Q: What does GGA-PBEsol give for InBi [P4/nmm, No. 129]?
A: The unit-cell edge length a is 4.897 Å, the cell length c is 4.871 Å, the mass density is 9.206 g/cm³, the average nearest-neighbor distance ⟨dNN⟩ is 3.131 Å and the shortest interatomic distance d_min is 3.131 Å.
In experiments on it, a = 5.012, c = 4.779 Å (PbO type, neutron powder diffraction).

Task: estimate the DFT-LDA result for a (001) surface slab of ZrO2 (ca. 8 Å thick).
Answer: ionisation energy 5.49 eV

Q: What does PET-OMAD-S (machine-learned potential) give for Li2ZrN2(10-11) surface [P-3m1, No. 164] (film thickness 7.5 Å)?
A: The specific surface energy is 2.09 J/m2.

Task: estimate the GGA-PBE result for the (010) surface of PtAuSn8 [C222] (5.9 Å film).
Answer: average nearest-neighbor distance ⟨dNN⟩ 2.806 Å, slab thickness d between the centres of the outermost atoms 2.786 Å and shortest interatomic distance d_min 2.795 Å

Q: What does GGA-PBEsol give for TiCrN2 [P-6, No. 174]?
A: The mass density is 5.755 g/cm³, the average nearest-neighbor distance ⟨dNN⟩ is 1.961 Å, the unit-cell edge length a is 4.896 Å, the cell length c is 5.332 Å and the average distance d_avg from Cr to the 6 nearest atoms is 1.995 Å.

Task: estimate the PW91 result for KNaTa2O6 [R3, No. 146].
Answer: heat of formation -2.67 eV atom⁻¹

Task: estimate the r²SCAN result for SiGe [R3m, No. 160].
Answer: unit-cell edge length a 3.923 Å and cell length c 67.24 Å

Task: estimate the r²SCAN result for hcp Al(10-10) surface [P63/mmc, No. 194] (film thickness 7.4 Å).
Answer: WF 4.24 eV
Experiment gives Al (fcc, Fm-3m) a work function of 4.08 eV.